{"compound": "keithconnite (Pd₂₀Te₇)", "system": "Se incorporated on the Te sublattice (Se(Te)) (12-fold site), on 1 of 14 sublattice sites", "method": "SCAN+rVV10", "density of states N(E) averaged over approximately E_F ± 0.4 eV [states/eV per atom]": 0.424}
{"compound": "Mn₂Co₂Ni₂Au₂N", "space_group": "Fmmm, No. 69", "method": "SevenNet-l3i5 (machine-learned potential)", "S-wave velocity of the polycrystalline material [km s⁻¹]": 1.513, "θ_D from elastic constants [K]": 219.8}
{"compound": "VCr", "space_group": "Imma, No. 74", "system": "(110) slab, t_film = 9.4 Å", "method": "PBEsol", "electron work function [eV]": 4.11}
{"compound": "monoclinic Pb₂CoTeO₆", "space_group": "C2/m, No. 12", "system": "neutral vacancy on the O sublattice (V(O)) (site 2 of 2), 30-atom simulation cell", "method": "PBEsol+DMFT", "largest long-lived d-shell local moment in the paramagnetic state [μB]": 2.881, "highest instantaneous on-site magnetic moment of the d electrons [μB]": 2.908}
{"compound": "Ru₂Co₂PtAl₅", "space_group": "P4mm, No. 99", "system": "neutral vacancy on the Co sublattice (V(Co)) (14-fold site), 40-atom simulation cell", "method": "r²SCAN+rVV10", "density of states N(E) averaged over approximately E_F ± 0.4 eV [states/eV per atom]": 0.421, "spin polarization near the Fermi level [%]": 0.77}
{"compound": "BaScCuSe₃", "space_group": "Cmcm, No. 63", "system": "Br incorporated on the Se sublattice (Br(Se)) (4-fold site), on 1 of 18 sublattice sites", "method": "r²SCAN", "substitution energy E_sub [eV]": 0.81}
{"compound": "Mg4Zn3HgF8", "space_group": "R-3m", "method": "PBEsol", "remark": "doubtful: the cell and its end members may not have kept one structure", "ΔH_mix relative to MgHgF₂ (R-3m) and MgZnF₂ (R-3m) [meV per atom]": -4.273}
{"compound": "La2O3", "space_group": "Pnma", "experimental value": "La2O3 (P-3m1): density 6.58 g/cm³", "method": "HSE06", "density [g cm⁻³]": 6.858, "avg. NN distance r_NN [Å]": 2.402, "lattice parameter a [Å]": 6.287, "cell parameter along the b axis [Å]": 3.588, "lattice parameter c [Å]": 13.99, "average distance from La to its 7 nearest neighbors [Å]": 2.558}
{"compound": "NiCu₂Sn₄", "space_group": "R-3m, No. 166", "system": "(0001) slab, t_film = 8.8 Å", "method": "HSE12s", "remark": "doubtful: it includes the strain energy of another functional's geometry", "surface formation energy [J/m2]": 0.82}
{"compound": "Y₆Ga₂Se₉S₃", "space_group": "P1, No. 1", "method": "MACE-MPA-0 (machine-learned potential)", "bulk elastic modulus [GPa]": 51}
{"compound": "Hf₂SnSe₅Te", "space_group": "Cm, No. 8", "system": "isolated sheet, 1-layer", "method": "LDA", "remark": "doubtful", "electron work function [eV]": 5.64}
{"compound": "Ti₉Al₃C₂N", "space_group": "P-3m1, No. 164", "method": "mTASK", "density of states N(E) averaged over approximately E_F ± 0.4 eV [states/eV per atom]": 0.683}
{"compound": "Rb2KNiF6", "space_group": "Fm-3m", "system": "Cs substituting for Rb, 1 in 8", "method": "AM05", "density of states N(E) averaged over approximately E_F ± 0.4 eV [states/eV per atom]": 0.295, "spin polarization near the Fermi level [%]": 87.94, "net magnetic moment of the simulation cell (spin only) [μB]": 4.002, "largest local magnetic moment (spin contribution) [μB]": 0.752}
{"compound": "K₄Ag₂SbBi", "space_group": "Amm2, No. 38", "system": "neutral vacancy on the K sublattice (V(K)) (site 2 of 2), 32-atom simulation cell", "method": "r²SCAN", "remark": "doubtful: the moment doesn't fit the electron count, so bands are partly filled on this k-mesh", "net magnetic moment of the simulation cell (spin only) [μB]": 0.512, "largest local magnetic moment (spin contribution) [μB]": 0.083}
{"compound": "RbK₂TeH", "space_group": "P4/mmm, No. 123", "system": "Bi incorporated on the Te sublattice (Bi(Te)), on 1 of 8 sublattice sites", "method": "PBEsol+D3(BJ)", "remark": "doubtful: it includes the strain energy of another functional's geometry", "substitution energy E_sub [eV]": 2.68}
{"compound": "La₂Rh₂In", "space_group": "P4/mbm, No. 127", "system": "(100) slab, t_film = 3.8 Å", "method": "r²SCAN+SOC", "density of states N(E) averaged over approximately E_F ± 0.2 eV [states/eV per atom]": 0.683}